Calculated properties

With HSE06 hybrid DFT, we obtain for Zn8S5Se2Te [P3m1] (-1.5% biaxial strain in the (0001) plane) a calculated lowest direct band-gap energy E_dir of 1.070 eV and a median ħω of optical transitions of 6.803 eV. With HSE06+D3, we obtain for CO2 [Pnma] a calculated lowest direct band-gap energy E_dir of 8.437 eV and a m_h* (harmonic average over directions) of 3.961 m_0.